Calculated properties

Formula	Symmetry	System	Method	Remark	Result
hexagonal Re	#194	vacancy-mediated Li diffusion, Re-site substitutional–vacancy pair, vacancy also on the Re site	DFT-r2SCAN	-	Bader charge of Li (in the lowest state) 0.82 e; magnetic moment of Li (in the lowest state) 0 μB; relaxation volume (in the lowest state) -6.8 Å³; shortest Li-Re distance (in the lowest state) 2.70 Å
rock-salt MgO	-	Li substitutional on Mg paired with a Ga substitutional on Mg, charge 0, atom: Li with 6 O at 2.12 to 2.19 Å, part of the defect	DFT-r2SCAN	-	Bader charge of Li (ground state) 0.86 e
cubic Mo	#229	(100) cleavage through a layer of substitutional Li on Mo sites, Li coverage 2.52 atoms nm⁻² or 1 per 4 primitive 1×1 cells of the plane, no net cell charge, cut through a 1.58 Å interlayer gap, Li embedded in the bulk before separation	DFT-r2SCAN	r2SCAN probably overstates the clean faces' magnetism	Bader charge of Li 0.83 e; shortest Li-Mo distance 2.743 Å; expansion normal to the sheet -0.03 Å